Simulation summary

- Cu in Fm-3m, Ti-O pair (Ti on Cu's site and interstitial O), 108-site supercell, 4.12 Å apart, sharing 1 host neighbour, O beside 6 Cu: r²SCAN shortest oxygen-copper distance 1.94 angstrom